DFT results

Crystal, Space group, Case, Functional, Result
Co Σ5(310) grain boundary co-doped with B and W, -, -, VASP (PBEsol), boundary energy -0.688 J/m²; work of separation 5.97 J/m²; boundary expansion 1.03 Å
orthorhombic AcRu2B2, #70, (111) surface plane, RPBE, adsorption energy of H by RPBE -0.74 eV
"magnesium-doped CuAlO2 with a dopant concentration of 10^19.85 cm⁻³, grown at 1080 °C with anion and copper shares of 0.85 and 1 respectively", -, -, HSE06 with PBEsol spin-orbit shift, acceptor level 0.541 eV
tetragonal Cs2InAlO4, #82, -, "an optimally tuned hybrid (PBE-based, with a spin-orbit correction)", "calculated excess of the least direct gap over the band gap, by the optimally tuned hybrid 0.00 eV"
"Si: the Si(001) surface with 1 Cl, 1 P and 4 H added, structure 4d4bd5", -, -, our DFT code (PBEsol), energy from the start -4.03 eV
trigonal K2BaTe2, #164, -, r²SCAN+rVV10, bulk modulus 21 GPa; shear modulus 9 GPa; Young's modulus 24 GPa
CsAuSn2, Cmcm, compare: mixture, BEEF-vdW against the same mixture, energy in BEEF-vdW above the mixture of its competing phases 10 meV per atom
tetragonal LiAuO2, #98, -, r²SCAN+rVV10, net moment 0.00 μB per atom